First-principles data

Calculations on aluminum scandium indium nitride (AlScIn2N4) (Cm) with HSE06 hybrid DFT yield a calculated E_gap of 2.69 eV.
Calculations on intermetallic CaSc2Ni3 (P4/mmm) with DFT-LDA yield a calculated E_gap of 0.00 eV.
Calculations on strontium calcium beryllium phosphide (SrCaBeP2) (Cmc2_1) with r2SCAN+D3(BJ) yield a calculated E_gap of 1.06 eV.
With N12, we obtain for arsenopyrite-type FeAsTe a calculated E_gap of 0.66 eV.
With DD-PBE0+SOC, we obtain for CsNbCl6 (R-3) a calculated E_gap of 4.89 eV.
Calculations on intermetallic Pt2NiAl (P4/mmm) with HSE06 hybrid DFT yield a calculated E_gap of 0.00 eV.
With B1WC, we obtain for magnesium cadmium sulfide (MgCdS2) (R3m) (+1% strain applied along the [0001] axis) a calculated E_gap of 2.82 eV.
With optB88-vdW, we obtain for B4N2PAs (R3m) (-1.5% uniaxial strain along [0001]) a calculated E_gap of 0.21 eV.